Simulation summary

the reaction Ti(CH3CH(CH3)O)4(g) + 2 SiH3N(CH3)2(g) → TiSi2(s) + 4 CH3C(CH3)O(g) + 2 CH3NCH2(g) + 6 H2(g) was studied in rev-vdW-DF2 (remark: this method missed its lab check, putting depositions too far uphill), where its ΔE_elec of reaction equals 8.12 eV, its Gibbs reaction energy at 200 °C, all gases at 1 bar each equals 0.93 eV, its Gibbs reaction energy at 300 °C, all gases at 1 bar each equals -0.32 eV and its Gibbs reaction energy at 400 °C, all gases at 1 bar each equals -1.58 eV.
Tetrakis(dimethylamido)hafnium adsorbed on a full inhibitor layer of (dimethylamino)trimethylsilane (bound by SiMe3(NMe2) → SiC5H14N* + ½ H2; 2.0 per nm²), less one molecule per cell, on clean Co(0001) (lateral cell area 1.47 nm², under 10 Pa of gas) was studied in transition-state theory on rev-vdW-DF2//r2SCAN+rVV10 (remark: not checked against measurements; with estimated vibrations), where its log10 θ_mol,eq (fractional, non-reactive) at 250 °C equals -6.3.
the asymmetric 93° grain boundary (-1 -1 0)/(4 0 1) in C49 ZrSi2 was studied in DFT (r2SCAN) (remark: not checked against measurements), where its grain boundary energy equals 1.29 J/m2.
The band of the symmetric C-H stretch of CH3 bonded to O (2 modes per cell) at the reacting site after the step O-H* + SiPh(OMe)3 → O-SiPh(OMe)2* + MeOH on amorphous SiO₂ surface model (OH coverage = 4.1 nm⁻²) (in-plane cell area of 1.5 nm²) was studied in rev-vdW-DF2 (remark: such values missed their lab check in r2SCAN+rVV10; one small patch, and a learned potential made the glass; the product may have lower forms), where its harmonic vibrational frequency (intensity-weighted average) equals 2922 cm⁻¹.